Computed values

Within r2SCAN+D4, triclinic S2Cl6F6 (P1) is found to have a calculated Eg (direct) of 2.05 eV.
Within r2SCAN+U, orthorhombic FeCs2O3 (Cmcm) is found to have a crystal density of 5.29 g cm⁻³ and an E_hull (compound itself excluded from the hull) of 52 meV atom⁻¹.
Within r²SCAN, orthorhombic NbCuAg2Se4 (I222) is found to have a crystal density of 5.79 g cm⁻³, an E_hull (compound itself excluded from the hull) of 29 meV atom⁻¹ and an energy of cohesion of 3.78 eV/atom.
tetragonal Os4EuKP4 (P4/mmm) was studied in r²SCAN, where its mean atomic volume equals 19 Å³ per atom.